{"compound": "cubic Al8SbAs7", "space_group": "F-43m, #216", "system": "phosphorus replacing aluminum, ordered alloy, 16e, local environment 3As+1Sb, average bond 2.49 Å", "method": "r2SCAN with HSE06 band edges", "remark": "such peaks were too low in GaN", "emission peak if radiative (electron capture at charge +2) [eV]": 0.77}
{"compound": "cubic TiRu", "space_group": "Pm-3m, #221", "system": "tantalum diffusion by exchange with a vacancy, on the Ti sublattice, in a pair with one Ti vacancy", "method": "optB86b-vdW on r2SCAN geometries", "remark": "not checked against measurements; activation energies built on it missed their lab check", "migration barrier (in all three dimensions) [eV]": 3.30, "top of the highest hop in which the guest moves (above the lowest guest-vacancy pair) [eV]": 3.30}
{"compound": "Ga atom inserted into amorphous Ta2O5", "system": "Fermi level in the centre of the gap", "method": "HSE06 on r2SCAN geometries", "remark": "not checked against measurements; a learned potential made the glass", "most stable charge state [e]": 3}
{"compound": "Ge4Se3S", "space_group": "P-1", "system": "P on S's site, an ordered alloy", "method": "HSE06 hybrid DFT", "remark": "not checked against measurements", "highest stable charge [e]": 0.00, "lowest stable charge [e]": -1}
{"compound": "β-Si3N4(0001) (NH2: 6.0 nm⁻², NH: 6.0 nm⁻²)", "system": "band of the symmetric N-H stretch of weakly hydrogen-bonded NH2 bonded to Hf and Si (one mode per cell) at the reacting site before the step N-Hf(NH2)(NMe2)2* + NH3 → N-Hf(NH2)2(NMe2)* + HNMe2 (earlier: Hf(NMe2)4 binds at N-H and loses NMe2 as HNMe2, then NH3 replaces the grafted group's NMe2 with NH2, releasing HNMe2), supercell cross-section 1.5 nm²", "method": "DFT (PBEsol)", "remark": "such values missed their lab check in r2SCAN+rVV10", "harmonic wavenumber [cm-1]": 3363}
{"compound": "a free-standing (001) film of 3 cation layers cut from α-PbO2-type (Pbcn) SnO2", "system": "indexed on a 4.7 × 5.7 × 5.2 Å cell, bare", "method": "HSE06 on r2SCAN+rVV10 geometries", "remark": "not checked against measurements; the k-mesh can miss a band edge", "ionisation energy (mean of both faces) [eV]": 8.32, "electron affinity (mean of both faces) [eV]": 6.14, "calculated band gap (counting any surface states) [eV]": 2.2}
{"compound": "wurtzite ZnO", "space_group": "P63mc, #186", "system": "technetium replacing zinc, charge +2, spin 1/2, about Cs symmetry, nucleus: Zn with 4 O at 1.97 to 2.02 Å, 3.42 Å from the atom with the most spin", "method": "HSE06 hybrid DFT", "remark": "the ground state is unsure; the isotropic part lacks core polarization", "isotropic ⁶⁷Zn hyperfine coupling a [MHz]": 7.17, "axial ⁶⁷Zn hyperfine coupling b (A∥ = a + 2b) [MHz]": 0.48}
{"compound": "clean Cu(111)", "system": "F atom (bonded to S; F-S 1.57 Å; one of 2 alike) of intact adsorbed SF4, 1.14 nm⁻² coverage", "method": "r2SCAN ΔSCF on r2SCAN+rVV10 geometries", "remark": "its lab check passed, but had no case like this", "core-level F 1s binding energy (from the Fermi level, calibrated to one measured line) [eV]": 686.51}
{"compound": "amorphous gallium zinc oxide with an atomic Ga:Zn ratio of 1:1", "system": "O atom (bonded to 2 Ga and 1 Zn at 1.82 to 1.94 Å) (the higher in coupling of 2 such), quenched sample no. 7, free of defects", "method": "r2SCAN with semicore states", "remark": "such values missed their lab check; a learned potential made the glass", "quadrupole coupling C_Q of ¹⁷O [MHz]": 5.79}
{"compound": "bare Ru(0001)", "system": "band of the rock of CH3 bonded to C (mixed with the symmetric N-C stretch of CH bonded to two C and N; the 4th highest in wavenumber of 5 such; one mode per cell) at the reacting site after the step SiH3(NiPr2) → SiH3* + NiPr2*, 1.0 nm² cell", "method": "DFT (PBEsol)", "remark": "not checked against measurements; the product may have lower forms", "infrared intensity (per cell, field normal to the surface) [km/mol]": 0.5}
{"compound": "SiH3Cl* → SiH3* + Cl* on tetragonal WSi2(112), Si-terminated, 4.0 N(CH3)2 nm⁻² precoverage", "system": "cell cross-section 1.24 nm^2", "method": "rev-vdW-DF2", "remark": "not checked against measurements", "reaction energy (each species adsorbed separately) [eV]": -0.79}
{"compound": "amorphous indium gallium oxide with an atomic In:Ga ratio of 1:1", "system": "O atom (bonded to 2 In and 1 Ga; 3.04 Å from the defect) at two interstitial H from a split H2 (charge 0; as one H on metal and a hydroxyl; the metals nearest to either H are In at 1.8 Å, Ga at 2.3 Å, In at 2.7 Å, In at 2.7 Å and In at 2.8 Å)", "method": "LAK on r2SCAN geometries", "remark": "such values missed their lab check; a learned potential made the glass", "quadrupole coupling C_Q of ¹⁷O [MHz]": 4.84}
{"compound": "hydroxylated α-Al2O3(0001), with 15.3 bridging OH per nm²", "system": "reaction O-H* + InMe2(dmp) → O-InMe(dmp)* + CH4 (first ligand exchange; dmp = 3-dimethylaminopropyl), 1.37 nm² cell", "method": "transition-state theory on r2SCAN+rVV10", "remark": "this method missed its lab check on barriers", "log10 of the rate constant of crossing the barrier in s⁻¹ (from the adsorbed state, 100 °C)": 0.7, "log10 of the rate constant of crossing the barrier in s⁻¹ (from the adsorbed state, 200 °C)": 3.2, "log10 of the rate constant of crossing the barrier in s⁻¹ (from the adsorbed state, 300 °C)": 4.8, "log10 of the rate constant of crossing the barrier in s⁻¹ (from the adsorbed state, 400 °C)": 5.9}
{"compound": "HfSiO4", "space_group": "I41/amd", "system": "P on Si's site next to a vacancy of Si, charge -3, atom: P with 4 O at 1.53 to 1.54 Å, part of the defect", "method": "PBEsol ΔSCF on r2SCAN geometries", "remark": "such values missed their lab check, which had only other elements", "core-level P 2p binding-energy shift (relative to P on Si's site at charge +1) [eV]": -1.00}
{"compound": "monoclinic ZrO2", "space_group": "P21/c, #14", "system": "technetium replacing zirconium, N↑ − N↓ equivalent to 2 μB at q = -1 and 1 μB at q = -2", "method": "DD-r2SCAN", "remark": "the spin is unsure; the host also self-traps holes; such values missed their lab check", "vertical emission energy if radiative (hole capture at charge -2) [eV]": 4.33, "vertical photoionization energy (hole release from charge -1) [eV]": 5.99}
{"compound": "ZnTe (space group F-43m) doped with 5.6×10²⁰ cm⁻³ Al occupying 3.12% of the Zn sublattice", "system": "regular array of uncharged dopant atoms, r2SCAN+rVV10-optimized cell of the undoped host, spin-orbit effects omitted", "method": "r2SCAN meta-GGA", "remark": "not checked against measurements", "shift of the valence band edge on doping (aligned at the host's cores) [eV]": -0.055, "spectral weight kept by the valence band edge [%]": 98, "share of the valence band edge on Al [%]": 0.1, "shift of the conduction band edge on doping (aligned at the host's cores) [eV]": -0.074, "spectral weight kept by the conduction band edge [%]": 94, "share of the conduction band edge on Al [%]": 4.2}